Computed values

| compound | system | method | remark | result |
|---|---|---|---|---|
| Mg at the (10-12)[1-210] symmetric tilt grain boundary in hcp Ru | one solute atom per 0.69 nm² | r²SCAN | this method missed its lab check | impurity segregation energy from substitutional solution in bulk ruthenium, energetically most favourable site (negative if bound) -0.59 eV |
| Co at the coincidence interface of Ru(0001) with TiN(001) | substituting on the most compressed Ru site, one solute atom per 1.01 nm², matched at 16:11 surface cells, rotated by 4.3°, TiN strained by 3.1% and -0.2% | r²SCAN | not checked against measurements; an idealized interface, with no sites tried inside the TiN | E_seg relative to a substitutional site in bulk Ru (negative if bound) -0.35 eV |
| Co at the coincidence interface of Ru(0001) with Ti(0001) | substituting on the most compressed Ru site, one solute atom per 1.01 nm², matched at 16:13 surface cells, rotated by 13.9°, Ti strained by 2.2% and 2.2% | r²SCAN | not checked against measurements; an idealized interface, with no sites tried inside the Ti | E_seg relative to a substitutional site in bulk Ru (negative if bound) -0.18 eV |
| Mn at the Ru(0001)/β-Si3N4(0001) coincidence interface | on the most open Ru position, 1 solute per 1.58 nm², 25:3 surface-cell ratio, 30° in-plane rotation, Si3N4 under 2.6% and 2.6% strain | r²SCAN | not checked against measurements; an idealized interface, with no sites tried inside the Si3N4 | E_seg relative to a substitutional site in bulk Ru (negative if bound) -0.75 eV |